Simulation summary

When TmGaAl in P-6m2 is calculated with r²SCAN, the r2SCAN logarithmically averaged phonon energy ħω_log is 12.2 meV, the intrinsic London penetration depth calculated with r²SCAN is 46 nm, the ξ0 (clean limit, r2SCAN) is 2444 nm and the r2SCAN product λ⟨ω²⟩ of EPC constant and mean square phonon frequency is 131 meV².
When Ru2ZrHfTe2(100) in P-4m2 is calculated with r²SCAN, the surface energy per unit area is 1.42 J/m².